{"compound": "tetragonal CdZnO2", "space_group": "P-4m2, #115", "method": "r²SCAN", "band gap pressure coefficient [meV/GPa]": 0.4, "calculated derivative of the band gap with respect to ln V [eV]": -0.05, "calculated hydrostatic deformation potential of the lowest direct gap (dE/d ln V) [eV]": -0.05, "bulk modulus [GPa]": 126}
{"compound": "triclinic C16H8Cl2N2O2S2", "space_group": "P-1, #2", "method": "r²SCAN+rVV10", "band gap pressure coefficient [meV/GPa]": -136, "calculated derivative of the band gap with respect to ln V [eV]": 1.96, "calculated hydrostatic deformation potential of the lowest direct gap (dE/d ln V) [eV]": 1.96, "bulk modulus [GPa]": 14.4}
{"compound": "tetragonal Na7O2I3", "space_group": "I4/mmm, #139", "method": "r²SCAN", "band gap pressure coefficient [meV/GPa]": 140, "calculated derivative of the band gap with respect to ln V [eV]": -3.72, "calculated hydrostatic deformation potential of the lowest direct gap (dE/d ln V) [eV]": -3.72, "bulk modulus [GPa]": 26.6}
{"compound": "monoclinic Ga2Se2S", "space_group": "Cc, #9", "method": "r²SCAN", "band gap pressure coefficient [meV/GPa]": 34.0, "calculated derivative of the band gap with respect to ln V [eV]": -1.09, "calculated hydrostatic deformation potential of the lowest direct gap (dE/d ln V) [eV]": -0.96, "bulk modulus [GPa]": 31.9}
{"compound": "cubic Ba2CaTeO6", "space_group": "Fm-3m, #225", "method": "r²SCAN", "band gap pressure coefficient [meV/GPa]": 75.3, "calculated derivative of the band gap with respect to ln V [eV]": -8.86, "calculated hydrostatic deformation potential of the lowest direct gap (dE/d ln V) [eV]": -8.86, "bulk modulus [GPa]": 118}
{"compound": "rhombohedral NiMnF6", "space_group": "R-3, #148", "method": "r²SCAN+U", "band gap pressure coefficient [meV/GPa]": 48.9, "calculated derivative of the band gap with respect to ln V [eV]": -1.75, "calculated hydrostatic deformation potential of the lowest direct gap (dE/d ln V) [eV]": -0.11, "logarithmic derivative of the magnetic moment with respect to volume": 0.01, "bulk modulus [GPa]": 35.9}
{"compound": "CuAu-ordered GaAlN2", "space_group": "P-4m2", "lab value": "Al0.5Ga0.5N (alloy, P63mc): pressure slope of the gap 40 meV/GPa", "method": "r²SCAN", "band gap pressure coefficient [meV/GPa]": 37.8, "calculated derivative of the band gap with respect to ln V [eV]": -7.71, "calculated hydrostatic deformation potential of the lowest direct gap (dE/d ln V) [eV]": -7.71, "bulk modulus [GPa]": 204}
{"compound": "monoclinic SnTeSe", "space_group": "C2/m, #12", "method": "r²SCAN+rVV10", "band gap pressure coefficient [meV/GPa]": -7.5, "calculated derivative of the band gap with respect to ln V [eV]": 0.17, "calculated hydrostatic deformation potential of the lowest direct gap (dE/d ln V) [eV]": 0.17, "bulk modulus [GPa]": 22.3}
{"compound": "rhombohedral CaNiF6", "space_group": "R-3, #148", "method": "r²SCAN+U", "band gap pressure coefficient [meV/GPa]": -8.9, "calculated derivative of the band gap with respect to ln V [eV]": 0.24, "calculated hydrostatic deformation potential of the lowest direct gap (dE/d ln V) [eV]": 0.26, "bulk modulus [GPa]": 26.9}
{"compound": "monoclinic SiSeS", "space_group": "C2/m, #12", "method": "r²SCAN+rVV10", "band gap pressure coefficient [meV/GPa]": -223, "calculated derivative of the band gap with respect to ln V [eV]": 2.64, "calculated hydrostatic deformation potential of the lowest direct gap (dE/d ln V) [eV]": 1.20, "bulk modulus [GPa]": 11.8}
{"compound": "tetragonal BiCrGeO6", "space_group": "P42nm, #102", "method": "r²SCAN+U", "band gap pressure coefficient [meV/GPa]": 20.6, "calculated derivative of the band gap with respect to ln V [eV]": -4.14, "calculated hydrostatic deformation potential of the lowest direct gap (dE/d ln V) [eV]": -4.15, "logarithmic derivative of the magnetic moment with respect to volume": 0.20, "bulk modulus [GPa]": 201}
{"compound": "monoclinic Ba3Ca2Si2N6", "space_group": "C2/c, #15", "method": "r²SCAN", "band gap pressure coefficient [meV/GPa]": 34.0, "calculated derivative of the band gap with respect to ln V [eV]": -2.81, "calculated hydrostatic deformation potential of the lowest direct gap (dE/d ln V) [eV]": -3.07, "bulk modulus [GPa]": 82.6}
{"compound": "Hf3O3N2", "space_group": "Cm", "method": "r²SCAN", "band gap pressure coefficient [meV/GPa]": 3.6, "calculated derivative of the band gap with respect to ln V [eV]": -0.69, "calculated hydrostatic deformation potential of the lowest direct gap (dE/d ln V) [eV]": -0.66, "bulk modulus [GPa]": 194}
{"compound": "CaPdF6", "space_group": "R-3", "method": "r²SCAN", "band gap pressure coefficient [meV/GPa]": -10.9, "calculated derivative of the band gap with respect to ln V [eV]": 0.21, "calculated hydrostatic deformation potential of the lowest direct gap (dE/d ln V) [eV]": -0.27, "bulk modulus [GPa]": 19.5}
{"compound": "inverse spinel MgGa2O4", "space_group": "Imma, #74", "lab value": "MgGa2O4 (spinel, Fd-3m): bulk modulus 192 GPa (derived from measured elastic constants)", "method": "r²SCAN", "band gap pressure coefficient [meV/GPa]": 42.9, "calculated derivative of the band gap with respect to ln V [eV]": -8.43, "calculated hydrostatic deformation potential of the lowest direct gap (dE/d ln V) [eV]": -8.42, "bulk modulus [GPa]": 197}
{"compound": "cubic Ba2RhNbO6", "space_group": "Fm-3m, #225", "method": "r²SCAN", "band gap pressure coefficient [meV/GPa]": 21.2, "calculated derivative of the band gap with respect to ln V [eV]": -3.73, "calculated hydrostatic deformation potential of the lowest direct gap (dE/d ln V) [eV]": -3.76, "bulk modulus [GPa]": 176}